With PBEsol, we obtain for MgZn3O4 (P-43m, cubic) (at 4 GPa) (remark: without LO-TO splitting) an ω_max(Γ) of 551 cm-1.